Calculated properties

## AlPtSr2 (R3m, rhombohedral)
r²SCAN results
a: 4.335 angstrom
cell parameter along the c axis: 25.12 angstrom
density: 4.841 g/cm³
mean nearest-neighbour distance: 2.909 angstrom